Computed values

- scandium aluminum bismuth oxide (ScAlBi$_2$O$_6$) [Cm, No. 8]: DFT-r2SCAN (remark: doubtful: the cell and its end members may not have kept one structure) energy of mixing from ScBiO3 and AlBiO3 in the C2/m structure 21.50 meV/atom